1. monoclinic HfO2, (Ti_{Hf}–O_{i}) defect complex, charge 0, on the O site with 3 Hf at 2.04 to 2.14 Å, atom: O with 1 O at 1.49 Å and 2 Hf at 2.16 to 2.17 Å, part of the defect: PBEsol ΔSCF on r2SCAN geometries (remark: such values missed their lab check) O 1s core-level binding energy shift relative to the average over O sites in the perfect crystal 1.78 eV
2. amorphous form of InGaZnO4, O atom (neighbours Zn at 1.94 Å (which has 4 O), In at 2.07 Å (6 O), In at 2.18 Å (6 O), In at 2.34 Å (6 O); 3.59 Å from the defect) at an O vacancy (charge +2; the missing O was bonded to 2 Ga and 1 Zn; nearest metals Zn at 1.9 Å, Ga at 2.1 Å, Ga at 2.7 Å, In at 3.6 Å and Ga at 3.8 Å): r2SCAN ΔSCF (remark: not checked against measurements; a learned potential made the glass; includes a lasting rearrangement of the glass; without the cell's charged background, about 0.2 eV higher per unit of positive charge) O 1s core-level shift (CLS) from the mean O binding energy in the pristine film -0.61 eV